First-principles data

## (010) In3PAsSb surface in Imm2, 4.4-Å-thick slab
r2SCAN meta-GGA results
electron affinity (EA): 3.71 eV

## As4S3Se3 in Cm, 2D form, number of layers: 1
PBEsol+D3(BJ) results
electron affinity (EA): 4.48 eV

## (11-20) KCaCO3F surface in P-6m2, 12.9-Å-thick slab
DFT-LDA results
electron affinity (EA): 2.21 eV

## AlSb in F-43m, (110) surface, 13.1 Å film
DFT (PBEsol) results
electron affinity (EA): 4.29 eV
measured: electron affinity 3.6 eV (single crystal, (110) face, 300 K)

## ReAg2Cl6 in R-3, 2D form, 2-layer
HSE06@PBE results
electron affinity (EA): 4.74 eV

## Bi2Sb2S3Te3 in Cm, 2D form, 2-layer
PBE+D3(BJ) results
remark: doubtful
electron affinity (EA): 4.69 eV

## Sn3GeS2Se6, 2D form
PBEsol+D3 results
remark: doubtful
electron affinity (EA): 5.24 eV

## KAlTi2O6 in Amm2, (110) surface, 4.3 Å film
HSE06 hybrid DFT results
electron affinity (EA): 2.53 eV

## (010) Al4P2AsSb surface in Cm, 10.1-Å-thick slab
DFT (PBE) results
electron affinity (EA): 4.52 eV

## (10-10) Al5InSb6 surface in P31m, 19.6-Å-thick slab
PBE+D4 results
electron affinity (EA): 3.88 eV

## Si3N4, (0001) surface slab, ~7 Å thick, outermost N replaced by P
DFT-LDA results
electron affinity (EA): 4.63 eV

## Sb2SSeTe in R3m, 2D form, 2-layer
PBE+D3 results
remark: doubtful
electron affinity (EA): 4.49 eV

## (010) γ-Y2Si2O7 surface in P2_1/c, 10.8-Å-thick slab
DFT (PBEsol) results
electron affinity (EA): 2.33 eV

## (010) AlBN2 surface in Pmc2_1, 10.1-Å-thick slab
DFT (PBE) results
electron affinity (EA): 3.10 eV

## HfZrO4 in P21/m, (010) surface, 5.4 Å film
DFT (PBE) results
remark: doubtful: the cell's symmetry or starting geometry may have kept it from a lower structure
electron affinity (EA): 2.25 eV

## (110) chalcopyrite AgInSe2 surface, 6.4-Å-thick slab
DFT (PBE) results
electron affinity (EA): 4.22 eV